Computed values

LDA+U gives cubic BeZn3S4 [P-43m, #215] (remark: doubtful: it includes the strain energy of another functional's geometry) an E_mix (ref. BeS and ZnS, both F-43m) of 15.72 meV/atom.